| Compound | Case | Method | Remark | NQCC C_Q for ¹⁷O [MHz] | η$_Q$ |
|---|---|---|---|---|---|
| amorphous oxide with a metal composition of In:Ga:Zn = 3:2:1 | O atom (bonded to 2 In and 1 Ga; 3.47 Å from the defect) at interstitial H (charge -1; as a hydroxyl; nearest metals In at 2.5 Å, In at 2.6 Å, Ga at 2.6 Å, In at 2.6 Å and In at 2.8 Å) | r²SCAN | such values missed their lab check; a learned potential made the glass; it may ionize in a larger cell; metals trap two of the electrons, and in HSE06 such forms are almost never as stable as charge +1; the sign means little, as η is near 1 | 4.75 | 0.95 |